DFT-r2SCAN run on diamond (Fd-3m) with Sn on 1.56% of the C sites (2.8×10²¹ cm⁻³), periodic array of neutral dopants, at the undoped r2SCAN lattice, no spin-orbit coupling (remark: not checked against measurements) finished: free carriers per dopant in the host bands = 0.00
LAK on r2SCAN geometries run on bulk InAs (F-43m) in which 1.56% of the indium sites are occupied by thallium (impurity density 2.8×10²⁰ cm⁻³), ordered doping with neutral centers, lattice parameters constrained to undoped r2SCAN+rVV10 values, excluding spin-orbit coupling (remark: not checked against measurements) finished: free carriers per dopant in the host bands = 0.00
LAK on r2SCAN geometries run on bulk GaAs (F-43m) in which 3.12% of the gallium sites are occupied by aluminum (impurity density 6.9×10²⁰ cm⁻³), neutral dopants arranged periodically, fixed undoped r2SCAN cell, without spin-orbit interaction (remark: not checked against measurements) finished: free carriers per dopant in the host bands = 0.00
LAK on r2SCAN geometries run on 4H-SiC:V (P63mc, 1.56% of Si sites, [V] = 7.6×10²⁰ cm⁻³), ordered array of neutral impurities on quasi-cubic (k) sites, 4 nearest-neighbor C, pure host's r2SCAN lattice, local symmetry C1h, spin-orbit coupling neglected (remark: not checked against measurements; another form is close in energy, and other methods may prefer it; one dopant per cell can't show mixed charge states) finished: free carriers per dopant in the host bands = 0.00
HSE06 on r2SCAN geometries run on Si (Fd-3m) doped with 1.56 at.% substitutional Ti (7.7×10²⁰ cm⁻³), neutral dopants arranged periodically, fixed undoped r2SCAN cell, without spin-orbit interaction (remark: not checked against measurements) finished: free carriers per dopant in the host bands = 0.00, calculated host bandgap before doping = 1.142 eV, calculated lowest unoccupied minus highest occupied band energy in the doped supercell over the k-point set = 1.182 eV
TASK on r2SCAN geometries run on F-43m 3C-SiC with Mn impurities filling 3.12% of the C sites (N_Mn = 1.5×10²¹ cm⁻³), periodic array of neutral dopants, undoped r2SCAN lattice, site symmetry m, no SOC (remark: not checked against measurements; another form is close in energy, and other methods may prefer it; one dopant per cell can't show mixed charge states) finished: free carriers per dopant in the host bands = 0.00
LAK on r2SCAN geometries run on R3m-structured InGaZnO4 with 4.9×10²⁰ Sb atoms per cubic centimeter in place of 4% of its In atoms, host crystal with unmixed Ga and Zn layers at its undoped r2SCAN lattice constants, regularly spaced neutral dopants, without spin-orbit effects (remark: not checked against measurements; one dopant per cell can't show mixed charge states) finished: free carriers per dopant in the host bands = 0.00
LAK on r2SCAN geometries run on heavily Ge-doped InAlP2 (P-4m2) with 3.12% substitution on the Al sublattice (3.4×10²⁰ cm⁻³), ordered alloy, neutral dopants in a periodic supercell, undoped r2SCAN lattice parameters, without SOC (remark: not checked against measurements; one dopant per cell can't show mixed charge states) finished: free carriers per dopant in the host bands = 0.00